DFT results

BaAl$_{3}$Ge in I4mm | DFT-r2SCAN | states at the Fermi level: 0.42 per eV per atom
AgAu$_{5}$Al in P4/mmm | DFT-r2SCAN | shear modulus: 23.2 GPa | Young's modulus: 65.6 GPa | Poisson ratio: 0.42 | density: 14.9 g/cm³ | hydrostatic bulk modulus: 129 GPa | universal anisotropy index: 1.1
La4Pt3Si in Pmm2 | DFT-r2SCAN | calculated band gap: 0.00 eV
NaLi$_{2}$SbCl$_{6}$ in R3 | DFT-r2SCAN | quadrupole coupling size (Sb): 58.0 MHz | highest NQR line (Sb): 17.4 MHz
CrFeNi$_{2}$ in P4/mmm | DFT-r2SCAN | electrons per atom (filled shells, Cr 3d): 5.1 | band centre from the Fermi level (filled shells, Cr 3d): -2.29 eV | electrons per atom (filled shells, Fe 3d): 6.7 | band centre from the Fermi level (filled shells, Fe 3d): -3.06 eV | electrons per atom (filled shells, Ni 3d): 8.8 | band centre from the Fermi level (filled shells, Ni 3d): -2.32 eV
Ca$_{2}$Pt$_{3}$Ga$_{4}$Si in P$\bar{4}$m2 | DFT-r2SCAN | mean Bader charge (Ca): 1.44 e | mean Bader charge (Pt): -1.41 e | mean Bader charge (Ga): 0.39 e | mean Bader charge (Si): -0.20 e
Fe3CrV2(PO4)6 in P1 | r2SCAN+U shifted to the HSE06 gap | refractive index at long wavelengths: 1.80 | electronic permittivity: 3.24 | refractive index at 589 nm: 1.84 | birefringence at long wavelengths: 0.058 | birefringence at 589 nm: 0.066 | Abbe number: 24
Sr$_{2}$CaPt$_{4}$Sn$_{3}$ in P$\bar{4}$m2 | DFT-r2SCAN | unscreened plasma energy of free electrons: 3.84 eV | least unscreened plasma energy over polarisations: 3.04 eV | lowest plasmon: 11.97 eV | plasmonic quality −ε1/ε2 at 633 nm: 0.21 | sunlight absorbed by an opaque piece: 42 % | daylight through a 10 nm film: 41 %
NaBiHgCl6 in P-31c | r2SCAN+rVV10 | energy above hull: 19 meV/atom | cohesive energy: 2.65 eV/atom | density: 4.38 g/cm³ | formation energy with spin-orbit coupling: -1.233 eV/atom
CaSn2I6 in R-3m | r2SCAN+rVV10 | distance to the next valence band: 0.02 eV
MnSc2S4 in C2/m | DFT-r2SCAN | bulk over shear modulus: 1.82 | longitudinal sound speed: 5.98 km/s | transverse sound speed: 3.37 km/s | mean sound speed: 3.75 km/s | Debye temperature: 410 K | minimum lattice thermal conductivity: 0.95 W/(m K)
KMoF$_{6}$ in Immm | r2SCAN+U | other spins edge below the valence band top: 2.98 eV | other spins edge above the conduction band bottom: 0.53 eV